{"compound": "wurtzite GaN", "space_group": "P63mc", "system": "Mn on Ga's site next to S on N's site, net spin 4 μB at charge +1 and 5 μB at charge 0, in a metastable form at charge +1", "method": "r2SCAN + one-dimensional multiphonon theory with HSE06 coupling", "remark": "the carrier changes its orbital on the way; from an extrapolated curve; such values missed their lab check badly, and real capture can be far faster", "direct multiphonon capture cross-section at 300 K (hole capture at charge 0) [cm²]": 5.7e-15}
{"compound": "diffusion of the F interstitial or interstitialcy along the (10-12) twin boundary in WC-type TaN", "method": "RPBE", "remark": "not checked against measurements", "migration barrier (along [1-210]) [eV]": 1.63}
{"compound": "Mg at the coincidence interface of Cu(001) with TiN(001)", "system": "one solute atom per 0.83 nm², matched at 13:9 surface cells, rotated by 33.7°, TiN strained by 1.5% and 1.5%", "method": "RPBE", "remark": "the same calculation in r2SCAN missed its lab check; an idealized interface, with no sites tried inside the TiN", "Rice-Wang change in the work of separation per solute atom (negative if embrittling) (solute on the TiN fracture surface) [eV]": 1.84}
{"compound": "4H-SiC", "space_group": "P6_3mc, hexagonal", "system": "nearest-neighbor Al_Si–Mg_Si pair, 4H polytype, charge 0, spin 3/2, on the hexagonal site of Si and the quasi-cubic site of Si, about Cs symmetry, nucleus: C with 2 Si at 1.83 Å, 1 Al at 1.96 Å and 1 Mg at 2.10 Å, with the most spin", "method": "HSE06", "isotropic ¹³C hyperfine coupling a [MHz]": 12.0, "axial ¹³C hyperfine coupling b (A∥ = a + 2b) [MHz]": 16.3, "net spin on the atom (in its Voronoi cell) [electrons]": 0.554, "net s spin on the atom (in its PAW sphere) [electrons]": 0.015, "net p spin on the atom (in its PAW sphere) [electrons]": 0.298}
{"compound": "antiparallel CdCl2/SnSe2 heterobilayer (CdCl2 on top) in AbC CbA stacking", "system": "stacking order: bottom → top, anions: uppercase, in-plane lattices: strained to match", "method": "rev-vdW-DF2", "remark": "not checked against measurements", "electrostatic potential step (vacuum above minus below) [mV]": 42.7}
{"compound": "amorphous Al2O3 on amorphous SiO2", "system": "Al atom (bonded to 2 H at 1.75 to 1.87 Å and 4 O at 1.84 to 1.91 Å; bonded to the added H; 0.3 Å into the amorphous Al2O3 from the interface) at an O vacancy with added 2 H (charge 0; 1.3 Å into the amorphous Al2O3 from the interface) in a stack", "method": "HSE06", "remark": "one small model of the interface", "intrinsic-atomic-orbital (IAO) charge of Al (ground state) [e]": 1.17}
{"compound": "the aqueous cleavage of the Si-Si bond of SiH2-Si on an edge of a ten-atom cage cut from silicon and capped with H, as on a (100) face (a cluster model of silicon) by F⁻ with NH4⁺", "system": "3 further explicit waters, etchant at 1 mol/L, its parts already together, associative path", "method": "ωB97M-V/SMD//B3LYP-D4", "remark": "this method missed its lab check", "electronic energy of the reactant complex relative to the separated reactants [kJ/mol]": -28.7, "electronic energy of the first transition state relative to the separated reactants (Si-F forms) [kJ/mol]": -3.0, "electronic energy of the first intermediate relative to the separated reactants (adduct) [kJ/mol]": -7.0, "electronic energy of the second transition state relative to the separated reactants (Si-Si breaks) [kJ/mol]": 28.4, "electronic energy of the second intermediate relative to the separated reactants (with the bond broken and a new group on the center) [kJ/mol]": 11.4, "electronic energy of the third transition state relative to the separated reactants (Si-O forms and H transfer) [kJ/mol]": 46.4}
{"compound": "the reaction CH3CH* → CH3C* + H* on Si/Ti-terminated C54-TiSi2(131) (axes a < b < c)", "method": "rev-vdW-DF2", "remark": "not checked against measurements", "reaction energy (each species adsorbed separately) [eV]": 0.31}
{"compound": "an extra Ga atom in amorphous Al3O3N", "system": "charge +2, Fermi level at mid-gap, mean over cells' lowest sites", "method": "r2SCAN", "remark": "not checked against measurements; a learned potential made the glass", "solution energy (against bulk Ga) [eV]": 2.02, "solution energy (against a free Ga atom) [eV]": -0.82}
{"compound": "short-circuited NbN(111)/Hf0.5Zr0.5O2(001)/NbN(111) capacitor with a polar Pca2_1 film and Nb-terminated electrodes", "system": "8 cation planes thick, ordered alloy, rock-salt NbN strained to fit the film, abrupt single-domain model, polarization counted from cubic fluorite, polarized from bottom to top, with one O moved from the film's outermost layer into the electrode at the bottom interface, one per 79 Å², neutral cell", "method": "LDA on r2SCAN+rVV10 geometries", "remark": "the same calculation in r2SCAN+rVV10 missed its lab check; an electrode reconstructed; the defect may be spread over several sites", "energy to move that O into the electrode [eV]": 0.53}
{"compound": "gaseous W(CO)4(CNMe)", "system": "name: tetracarbonyl(methyl isocyanide)tungsten", "method": "binary-encounter-Bethe (BEB) theory on G0W0 levels//ωB97X-D3(BJ)", "remark": "not checked against measurements", "peak total electron-impact ionization cross section [Å²]": 26.2, "electron energy at the peak of the ionization cross section [eV]": 80}
{"compound": "a shorted capacitor of polar (Pca21) Hf0.5Zr0.5O2 (001) on Ti-ended TiN(111) and under Mo(110)", "system": "8 cation planes thick, ordered alloy, rock-salt TiN and bcc Mo strained to fit the film, abrupt single-domain model, polarization counted from cubic fluorite, polarized toward the top interface, planes counted from the interface that the polarization points away from", "method": "r2SCAN+rVV10", "remark": "not checked against measurements", "density of states at the Fermi level in cation plane 1 [per eV per cation]": 0.19, "density of states at the Fermi level in cation plane 2 [per eV per cation]": 0.0086, "density of states at the Fermi level in cation plane 3 [per eV per cation]": 0.00094, "density of states at the Fermi level in cation plane 4 [per eV per cation]": 7.7e-05, "density of states at the Fermi level in cation plane 5 [per eV per cation]": 5.1e-05, "density of states at the Fermi level in cation plane 6 [per eV per cation]": 0.00070}
{"compound": "an O vacancy near the interface of amorphous La2O3 on amorphous SiO2", "system": "6.0 Å into the amorphous SiO2 from interface 1, at a site bonded to 2 Si", "method": "HSE06", "remark": "one site in one model; one charge is only metastable; this method missed its lab check; includes rebonding", "vertical level above valence band of amorphous La2O3 (charge -1 to 0) [eV]": 1.91, "relaxation energy after the vertical transition (charge -1 to 0) [eV]": 4.38, "mass-weighted displacement ΔQ between the charge states (0/-1) [amu^½ Å]": 13.7}
{"compound": "InSb (F-43m) at a substitutional O doping level of 4.5×10²⁰ cm⁻³ (Sb-site dopant fraction x = 3.12%)", "system": "periodic doping, neutral charge state, lattice vectors held at pristine r2SCAN+rVV10 values, SOC off", "method": "LAK on r2SCAN geometries", "remark": "not checked against measurements; its carriers are neither clearly free nor bound; the conduction band edge is ill-defined", "shift on doping of the lowest level into which the conduction band edge splits [eV]": -0.847, "spectral weight of the lowest level into which the conduction band edge splits [%]": 43, "shift on doping of the second-lowest level into which the conduction band edge splits [eV]": 0.374, "spectral weight of the second-lowest level into which the conduction band edge splits [%]": 43, "shift on doping of the third-lowest level into which the conduction band edge splits [eV]": 1.253, "spectral weight of the third-lowest level into which the conduction band edge splits [%]": 8}
{"compound": "SiH4* → SiH3* + H* on F-precovered, Si-terminated tetragonal MoSi2(112) (9.7 F/nm²)", "system": "cell cross-section 1.24 nm^2", "method": "harmonic transition-state theory on optB88-vdW//rev-vdW-DF2", "remark": "the same calculation in rev-vdW-DF2 missed its lab check on clean surfaces' barriers; the surface itself rearranges; the barrier may be too high, as the path starts above the reactants' lowest state; the layer rearranges into a higher form than its reference, and a lower one may exist; may include a further rebuilding of the surface", "log10 of the forward rate constant in s⁻¹ (200 °C)": 0.8, "log10 of the forward rate constant in s⁻¹ (300 °C)": 2.8, "log10 of the forward rate constant in s⁻¹ (400 °C)": 4.1, "log10 of the backward rate constant in s⁻¹ (300 °C, per site at unit coverages)": 6.2}
{"compound": "cyclo[C(CHCH)CHCHCHCH]* -> cyclo[C(CHC)CHCHCHCH]* + H* on Al-terminated Ni2Al3(10-11)", "method": "optB88-vdW//rev-vdW-DF2", "remark": "not checked against measurements", "reaction energy (each species adsorbed separately) [eV]": -0.25}